Simulation summary

With HSE06 hybrid DFT, we obtain for a K dopant on a Ba site (K(Ba)) (8-fold site) in Ba3 Mn2 S6 [Fmmm] (sublattice concentration 1/9) a total spin magnetic moment of the cell of 23.8 Bohr magnetons and a maximum site-projected spin moment of 3.892 Bohr magnetons.
Calculations on the Mg1 Rh1 Ru1 Zr1 (110) surface [F-43m] (film 6.7 angstroms in thickness) with HSE06 hybrid DFT yield a DOS within ~0.2 eV of EF of 0.468 states/eV per atom.
Calculations on Cs1 Po1 [P6_3/mmc] with PET-MAD-S 1.6 (machine-learned potential) yield a K0 of 13 GPa.
With OFR2, we obtain for a neutral Y vacancy in Y2HfP3 [P-3m1] (24-atom cell, from the pure elements) (remark: doubtful: it includes the strain energy of another functional's geometry) an E_form of 5.25 eV.
With WC, we obtain for a neutral Hg vacancy (V(Hg)) (site 3 of 3) in Cd4 Hg3 Te7 [P1] (28-atom supercell) a theoretical largest eigenvalue gap in the neighborhood of the Fermi level of 0.464 eV and a theoretical energy separation between the highest filled and lowest empty states of 0.000 eV.
Calculations on the (100) surface of NaLiTe [P4/nmm] (6.7 Å film) with WC yield an electron affinity (EA) of 2.90 eV.
With HSE06 hybrid DFT, we obtain for an Al dopant on a Ga site (Al(Ga)) in Ga2 In6 O8 Pt1 [Fm-3m] (sublattice concentration 1/4) a theoretical largest eigenvalue gap in the neighborhood of the Fermi level of 1.679 eV and a theoretical energy separation between the highest filled and lowest empty states of 1.679 eV.
With rev-vdW-DF2, we obtain for the Pb4 S1 Se4 Sn1 (11-20) surface [R3m] (film 6.4 angstroms in thickness) an ionization potential of 4.73 eV.
With HSE06 hybrid DFT, we obtain for F3 In1 Tl1 [I4/mmm] a theoretical minimum vertical band gap of 4.425 eV.
Calculations on IrRh [Pmmn] with r2SCAN meta-GGA yield a DOS within ~0.2 eV of EF of 1.051 states/eV per atom.
With HSEsol, we obtain for a neutral Hf vacancy (14-fold site) in Hf3Mo2Pd [Cmmm] (24-atom cell) a DOS within ~0.4 eV of EF of 0.665 states/eV per atom.
With r2SCAN+SOC, we obtain for Au2 Ga1 Sn2 [Cmc2_1] (remark: doubtful: it includes the strain energy of another functional's geometry) an E_form of -0.12 eV per atom.
With Stillinger-Weber (force field), we obtain for Cd5SeTe4 [I-4m2] a stiffness matrix element C44 of 25.29 GPa, an isotropic Poisson ratio (VRH) of 0.292, a polycrystalline longitudinal elastic wave velocity vl of 3.538 km s⁻¹, an aggregate shear-wave velocity VS of 1.917 km s⁻¹ and a Debye temperature from elastic constants of 199.2 K.
With HSE06 hybrid DFT, we obtain for a Sn dopant on a Ga site (Sn(Ga)) (site 2 of 2) in Al1 As6 Ga3 In2 [P-4m2] (sublattice concentration 1/6) a theoretical largest eigenvalue gap in the neighborhood of the Fermi level of 0.650 eV and a theoretical energy separation between the highest filled and lowest empty states of 0.000 eV.
Calculations on a neutral Al-on-Cu antisite in CrCuAl [P4/nmm] (24-atom cell, from the pure elements) with DFT (PBEsol) yield an E_form of 0.37 eV.
With r2SCANh, we obtain for a Cd dopant on a Bi site (Cd(Bi)) (site 2 of 3) in nevskite (bismuth monoselenide) (sublattice concentration 1/18) (remark: doubtful) a total spin magnetic moment of the cell of 0.000 Bohr magnetons and a maximum site-projected spin moment of 0.000 Bohr magnetons.
Calculations on the (100) surface of Mg2CuInS4 [I-42m] (14.0 Å film) with HSE06 hybrid DFT yield a theoretical minimum vertical band gap of 2.474 eV.
Calculations on a (10-10) slab of N3 Sc1 Zr2 (around 11 Å thick, {211} surface in the parent cubic setting, substitutional O on the outermost N sites) with HSE06 hybrid DFT yield a DOS within ~0.2 eV of EF of 0.278 states/eV per atom.
With vdW-DF-C09, we obtain for a neutral Si vacancy (V(Si)) (site 3 of 10) in C2 Ge1 Si13 [Cm] (32-atom supercell, referenced to the pure elements) (remark: doubtful: it includes the strain energy of another functional's geometry) an E_form of 0.85 eV.
With r2SCAN+SOC, we obtain for a neutral Pd-on-In antisite in PdAu4In2 [Cmmm] (28-atom cell) a DOS within ~0.4 eV of EF of 0.348 states/eV per atom.
With r2SCAN meta-GGA, we obtain for neutral In on the Mg site (In(Mg)) in Ga1 In1 Mg2 [P4/mmm] (32-atom supercell, referenced to the pure elements) an E_form of 0.36 eV.
Calculations on Pb2SnS3 [Immm] with TPSS yield a volume of 26.0 Å3/atom.
Calculations on Pb2CdI6 [P-31m] with r2SCAN+D3(BJ) yield an E_form of -0.97 eV per atom.
With r2SCAN meta-GGA, we obtain for Cu1 In4 Mn3 [I4/mmm] (remark: not the ground state) a net spin moment of 1.39 μ_B/atom.
Calculations on Bi1 Cu4 In2 Sn1 [Pmm2] with SG4 yield an E_form of 0.00 eV per atom.
With HSE06+D3(BJ), we obtain for Nb1 Pd1 S6 Ta1 [Cm] an excess enthalpy over a mechanical mixture of C2/m Ta2PdS6 and C2/m Nb2PdS6 of -0.091 meV atom⁻¹.
With DFT (PBEsol), we obtain for La1 Ru3 Ta2 [P4/mmm] a DOS within ~0.2 eV of EF of 0.683 states/eV per atom, a G_VRH of 74.33 GPa, an E_Hill of 195.6 GPa, a stiffness matrix element C11 of 334.1 GPa, a stiffness matrix element C12 of 102.1 GPa and a stiffness matrix element C13 of 100.3 GPa.
With r2SCAN meta-GGA, we obtain for Co3 Ni3 Ru1 [I4mm] a volume of 11.1 Å3/atom.
Calculations on the Ag1 Mo1 Pt2 (110) surface [P4/mmm] (film 7.9 angstroms in thickness) with HSE06 hybrid DFT yield a DOS within ~0.2 eV of EF of 0.504 states/eV per atom.
Calculations on the (100) surface of SrCo2GeN [Cmcm] (5.8 Å film) with r2SCAN+rVV10 yield a DOS within ~0.2 eV of EF of 0.735 states/eV per atom.
Calculations on a neutral B vacancy (V(B)) (site 1 of 2) in As5 B2 Ga4 Sb1 [P3m1] (36-atom supercell, referenced to the pure elements) with r2SCAN meta-GGA yield an E_form of 0.83 eV.
With r2SCAN+rVV10, we obtain for Al substituting for Ge in Na2Ga2GeSe6 [Fdd2] (1 in 4) (remark: doubtful: the moment doesn't fit the electron count, so bands are partly filled on this k-mesh) a total spin magnetic moment of the cell of 0.722 Bohr magnetons and a maximum site-projected spin moment of 0.104 Bohr magnetons.